First-principles data

Crystal & Case & Functional & Remark & Trap energy E_T − E_V for the +1/0 transition, with E_V of 4H-SiC [eV] & Trap energy E_T − E_V for the 0/-1 transition, with E_V of 4H-SiC [eV] \\
\hline
Si vacancy near the interface of SiO2 on 4H-SiC(11-20) & 4H-SiC region, 2.2 Å from interface no. 2, 4 C in the site's first coordination shell & HISS & one site in one model; a metastable level in HSE06; the defect moves or rebonds away from this site; includes a wider rearrangement of the stack; the same calculation in HSE06 missed its lab check & 2.97 & 2.37 \\